CaPd$_{14}$Bi in #123 was studied in r²SCAN, where its σ$_{abs}$/V for a small spherical nanoparticle in water at λ = 400–700 nm equals 19 μm²/μm³ and its σ$_{abs}$/V for a small spherical nanoparticle in water at λ = 700–1350 nm equals 3.9 μm²/μm³.
Within r²SCAN, Sc$_{2}$Fe$_{3}$Pt in #194 is found to have a σ$_{abs}$/V for a small spherical nanoparticle in water at λ = 400–700 nm of 16 μm²/μm³ and a σ$_{abs}$/V for a small spherical nanoparticle in water at λ = 700–1350 nm of 4.3 μm²/μm³.
Within r²SCAN, BaMg$_{11}$Al in #12 is found to have a σ$_{abs}$/V for a small spherical nanoparticle in water at λ = 400–700 nm of 9.7 μm²/μm³ and a σ$_{abs}$/V for a small spherical nanoparticle in water at λ = 700–1350 nm of 2.3 μm²/μm³.
molybdenum mononitride (MoN) in #221 was studied in r²SCAN, where its σ$_{abs}$/V for a small spherical nanoparticle in water at λ = 400–700 nm equals 11 μm²/μm³ and its σ$_{abs}$/V for a small spherical nanoparticle in water at λ = 700–1350 nm equals 4.3 μm²/μm³.
Within r²SCAN, Ca2Ag5Zn2 in P4/mmm is found to have a σ$_{abs}$/V for a small spherical nanoparticle in water at λ = 400–700 nm of 26 μm²/μm³ and a σ$_{abs}$/V for a small spherical nanoparticle in water at λ = 700–1350 nm of 2.3 μm²/μm³.
Ca$_{2}$Pd$_{2}$Cu in #71 was studied in r²SCAN, where its σ$_{abs}$/V for a small spherical nanoparticle in water at λ = 400–700 nm equals 23 μm²/μm³ and its σ$_{abs}$/V for a small spherical nanoparticle in water at λ = 700–1350 nm equals 9.0 μm²/μm³.
Au$_{2}$P$_{2}$S$_{6}$ in #12 was studied in r2SCAN+rVV10, where its σ$_{abs}$/V for a small spherical nanoparticle in water at λ = 400–700 nm equals 8.2 μm²/μm³ and its σ$_{abs}$/V for a small spherical nanoparticle in water at λ = 700–1350 nm equals 8.7 μm²/μm³.
NbRe in #221 was studied in r²SCAN, where its σ$_{abs}$/V for a small spherical nanoparticle in water at λ = 400–700 nm equals 9.4 μm²/μm³ and its σ$_{abs}$/V for a small spherical nanoparticle in water at λ = 700–1350 nm equals 2.2 μm²/μm³.